DFT results

crystal  space group  expt.  method  formation energy [eV per atom]
B2 nickel monoaluminide  -  formation enthalpy -28.1 kcal/mol (298 K)  vdW-DF2  -0.63
defect chalcopyrite cadmium thiogallate  -  -  PBE  -0.70
h-holmium manganite  -  -  PBE+D3  -2.74
Ag3VO4  C2/c  -  r2SCAN  -1.26